Computed values

Formula, System, Theory, Remark, Theoretical change in Eg with doping (host-like valence edge to host-like conduction edge) [eV]
"Zr-doped Zn2SnO4 (P4122), 12.5% Zr_Sn, 1.5×10²¹ cm⁻³", "regularly spaced neutral dopants, constrained to the pristine r2SCAN cell, no SO coupling", HSE06 on r²SCAN geometries, this method missed its lab check, 0.176
osmium-doped 2H-MoTe2 (P63/mmc) at a doping level of 5.4×10²⁰ atoms/cm³ (4.17% Mo-site substitution), "bulk vdW solid, neutral dopant array, undoped-host lattice parameters from r2SCAN+rVV10, site point group mm2, SOC off", LAK on r²SCAN+rVV10 geometries, not checked against measurements; other states lie between the host-like edges, 0.057
4H-SiC (P63mc) with Bi on 0.781% of the Si sites (3.8×10²⁰ cm⁻³), "periodic array of neutral dopants, site beside 4 C (quasi-cubic), at the undoped r2SCAN lattice, site symmetry 3m, no spin-orbit coupling", LAK on r²SCAN geometries, "not checked against measurements; another form is close in energy, and other methods may prefer it; other states lie between the host-like edges", -0.005
"Si3Ge:Tl (P-4m2, 4.17% of Si sites, [Tl] = 1.5×10²¹ cm⁻³)", "chemically ordered alloy, neutral supercell dopants, site coordinated by 2 Si + 2 Ge, host r2SCAN lattice constants, mm2 site symmetry, SOC neglected", TASK on r²SCAN geometries, "the same calculation in HSE06 missed its lab check; another form is close in energy, and other methods may prefer it", -0.253
Al-doped wurtzite CdS (P6₃mc) with Al on 1.39% of the Cd sites (2.8×10²⁰ cm⁻³), "periodic doping, neutral charge state, lattice vectors held at pristine r2SCAN+rVV10 values, SOC off", TASK on r²SCAN geometries, the same calculation in HSE06 missed its lab check, -0.019
GaN (P63mc) with Sc on 1.39% of the Ga sites (6.1×10²⁰ cm⁻³), "periodic array of neutral dopants, at the undoped r2SCAN lattice, no spin-orbit coupling", LAK on r²SCAN geometries, the same calculation in HSE06 missed its lab check, 0.057
indium-doped CdTe (F-43m) with a dopant concentration of 2.3×10²⁰ atoms/cm³ (1.56% of the cadmium replaced), "periodic doping, neutral charge state, lattice vectors held at pristine r2SCAN+rVV10 values, SOC off", DFT-r2SCAN, the same calculation in HSE06 missed its lab check, -0.064
technetium-doped 2H-MoTe2 (P63/mmc) at a doping level of 5.4×10²⁰ atoms/cm³ (4.17% Mo-site substitution), "bulk vdW solid, neutral dopant array, undoped-host lattice parameters from r2SCAN+rVV10, site point group mm2, SOC off", TASK on r²SCAN+rVV10 geometries, "not checked against measurements; another form is close in energy, and other methods may prefer it; other states lie between the host-like edges", -0.009
germanium-doped BAs (F-43m) with a dopant concentration of 5.7×10²⁰ atoms/cm³ (1.56% of the arsenic replaced), "regularly spaced neutral dopants, constrained to the pristine r2SCAN cell, no SO coupling", DFT-r2SCAN, the same calculation in HSE06 missed its lab check, -0.052
Ge (Fd-3m) with Mg on 1.56% of the Ge sites (6.8×10²⁰ cm⁻³), "periodic array of neutral dopants, at the undoped r2SCAN lattice, no spin-orbit coupling, conduction band edge taken at L", HSE06 on r²SCAN geometries, this method missed its lab check; the band edge that is followed isn't the host's outermost in this method, -0.185
Si3Ge (P-4m2) with a substitutional Sn concentration of 1.9×10²⁰/cm³ (0.521% of Si lattice sites), "chemically ordered alloy, neutral supercell dopants, site coordinated by 2 Si + 2 Ge, host r2SCAN lattice constants, mm2 site symmetry, SOC neglected", LAK on r²SCAN geometries, "the same calculation in HSE06 missed its lab check; another form is close in energy, and other methods may prefer it", -0.011
ZnO (P63mc) with Sr on 1.39% of the Zn sites (5.9×10²⁰ cm⁻³), "periodic array of neutral dopants, at the undoped r2SCAN lattice, no spin-orbit coupling", LAK on r²SCAN geometries, the same calculation in HSE06 missed its lab check, 0.040
4H-SiC (P63mc) with Cd on 1.56% of the C sites (7.6×10²⁰ cm⁻³), "periodic array of neutral dopants, site beside 4 Si (hexagonal), at the undoped r2SCAN lattice, site symmetry 3m, no spin-orbit coupling", DFT-r2SCAN, not checked against measurements; other states lie between the host-like edges, 0.158
GaAs (F-43m) with Mn on 3.12% of the Ga sites (6.9×10²⁰ cm⁻³), "periodic array of neutral dopants, at the undoped r2SCAN lattice, site symmetry -43m, no spin-orbit coupling", DFT-r2SCAN, the same calculation in HSE06 missed its lab check, -0.017
sulfur-doped 2H-MoSe2 (P63/mmc) at a doping level of 3.2×10²⁰ atoms/cm³ (1% Se-site substitution), "bulk layered structure, periodically repeated neutral impurities, r2SCAN+rVV10 lattice of the pure host, spin-orbit coupling not included", TASK on r²SCAN+rVV10 geometries, the same calculation in HSE06 missed its lab check, 0.001
molybdenum-doped 2H-WSe2 (P63/mmc) at a doping level of 6.7×10²⁰ atoms/cm³ (4.17% W-site substitution), "bulk layered structure, periodically repeated neutral impurities, r2SCAN+rVV10 lattice of the pure host, spin-orbit coupling not included", HSE06 on r²SCAN+rVV10 geometries, this method missed its lab check, -0.004
cubic ZnS (F-43m) with Cl on 3.12% of the S sites (8.0×10²⁰ cm⁻³), "periodic array of neutral dopants, at the undoped r2SCAN lattice, no spin-orbit coupling", LAK on r²SCAN geometries, the same calculation in HSE06 missed its lab check, -0.035
3C-SiC crystal (F-43m) with 1.5×10²¹ cadmium atoms per cubic centimeter incorporated on 3.12% of its carbon sites, "regularly spaced neutral dopants, constrained to the pristine r2SCAN cell, no SO coupling", DFT-r2SCAN, not checked against measurements; its carriers are neither clearly free nor bound, 0.359
β-Ga2O3 (space group C2/m) doped with 1.6×10²¹ cm⁻³ V (4.17% substitution on the Ga sublattice), "neutral dopant in a periodic supercell, site coordinated by 6 O, undoped r2SCAN lattice parameters, Cs site symmetry, without SOC", DFT-r2SCAN, not checked against measurements; other states lie between the host-like edges, 0.130
3C-SiC crystal (F-43m) with 1.5×10²¹ sulfur atoms per cubic centimeter incorporated on 3.12% of its carbon sites, "regularly spaced neutral dopants, constrained to the pristine r2SCAN cell, no SO coupling", DFT-r2SCAN, the same calculation in HSE06 missed its lab check, -0.068
GaAlAs2 (P-4m2) with Be on 12.5% of the Ga sites (1.4×10²¹ cm⁻³), "ordered alloy, periodic array of neutral dopants, at the undoped r2SCAN lattice, no spin-orbit coupling", TASK on r²SCAN geometries, the same calculation in HSE06 missed its lab check, 0.073
silicon-doped AlP (F-43m) with a dopant concentration of 7.6×10²⁰ atoms/cm³ (3.12% of the aluminum replaced), "regularly spaced neutral dopants, constrained to the pristine r2SCAN cell, no SO coupling", DFT-r2SCAN, the same calculation in HSE06 missed its lab check, -0.025
"heavily germanium-doped BP (F-43m, 2.7×10²¹ dopant atoms/cm³ on 6.25% of the boron sites)", "regularly spaced neutral dopants, constrained to the pristine r2SCAN cell, no SO coupling", LAK on r²SCAN geometries, the same calculation in HSE06 missed its lab check, -0.201
"InAlP2:Cd (P-4m2, 12.5% of Al sites, [Cd] = 1.4×10²¹ cm⁻³)", "ordered-alloy model without spin-orbit coupling, periodic arrangement of neutral dopant atoms, undoped bulk r2SCAN cell dimensions", DFT-r2SCAN, the same calculation in HSE06 missed its lab check, -0.009
selenium-doped InSb (F-43m) with a dopant concentration of 4.5×10²⁰ atoms/cm³ (3.12% of the antimony replaced), "periodic doping, neutral charge state, lattice vectors held at pristine r2SCAN+rVV10 values, SOC off", LAK on r²SCAN geometries, the same calculation in HSE06 missed its lab check, -0.114
SrTiO3 in the cubic Pm-3m structure with 12.5% of the Sr atoms replaced by Y (2.1×10²¹ cm⁻³), "regularly spaced neutral dopants, constrained to the pristine r2SCAN cell, no SO coupling", HSE06 on r²SCAN geometries, this method missed its lab check; forms that distort the whole host were lower, 0.148
arsenic-doped 2H-MoS2 (P63/mmc) at a doping level of 5.8×10²⁰ atoms/cm³ (1.56% S-site substitution), "bulk layered structure, periodically repeated neutral impurities, r2SCAN+rVV10 lattice of the pure host, spin-orbit coupling not included", TASK on r²SCAN+rVV10 geometries, the same calculation in HSE06 missed its lab check; the band edge that is followed isn't the host's outermost in this method, -0.052
2H-WS2 (P63/mmc) with Se on 1% of the S sites (3.7×10²⁰ cm⁻³), "bulk layered crystal, periodic array of neutral dopants, at the undoped r2SCAN+rVV10 lattice, no spin-orbit coupling", r²SCAN on r²SCAN+rVV10 geometries, the same calculation in HSE06 missed its lab check, -0.004
"titanium-doped rutile GeO2 (P42/mnm), 4.17% Ge-site substitution, 1.5×10²¹ cm⁻³", "regularly spaced neutral dopants, constrained to the pristine r2SCAN cell, no SO coupling", LAK on r²SCAN geometries, the same calculation in HSE06 missed its lab check; other states lie between the host-like edges, 0.200
MgZnO2 (Pmc21) with F on 3.12% of the O sites (1.3×10²¹ cm⁻³), "ordered alloy, periodic array of neutral dopants, site beside 2 Mg and 2 Zn, at the undoped r2SCAN lattice, site symmetry m, no spin-orbit coupling", HSE06 on r²SCAN geometries, "this method missed its lab check; another form is close in energy, and other methods may prefer it", -0.211
ZnO (P63mc) with Mo on 6.25% of the Zn sites (2.6×10²¹ cm⁻³), "periodic array of neutral dopants, at the undoped r2SCAN lattice, site symmetry m, no spin-orbit coupling", DFT-r2SCAN, "the same calculation in HSE06 missed its lab check; another form is close in energy, and other methods may prefer it", -0.066
"heavily silicon-doped BAs (F-43m, 1.1×10²¹ dopant atoms/cm³ on 3.12% of the arsenic sites)", "regularly spaced neutral dopants, constrained to the pristine r2SCAN cell, no SO coupling", DFT-r2SCAN, the same calculation in HSE06 missed its lab check, -0.049